Simulation summary

Task: estimate the LDA result for an isolated sheet of ordered SiAs0.5P0.5 (remark: doubtful).
Answer: conduction band minimum below the vacuum level 4.22 eV

Task: estimate the r2SCAN result for an isolated sheet of Bi2Te2S.
Answer: conduction band minimum below the vacuum level 4.50 eV

Q: What does SCAN give for an isolated sheet of GeSc2Te4 (+0.8% uniaxial strain along a shortest lattice vector)?
A: The conduction band minimum below the vacuum level is 4.50 eV.

Q: What does PBEsol+D3(BJ) give for an isolated sheet of InS (-0.8% uniaxial strain in its plane, at right angles to a shortest lattice vector)?
A: The conduction band minimum below the vacuum level is 4.58 eV.